First-principles data

Q: What does HISS give for Sr substituting for La in NaLa2RuO6 (P21/c) (1 in 8) (remark: not the ground state; doubtful: the cells may be in different spin or electronic states, so their differences needn't come from the stated change)?
A: The computed widest gap near the Fermi level is 1.146 eV and the computed gap between filled and empty levels is 0.649 eV.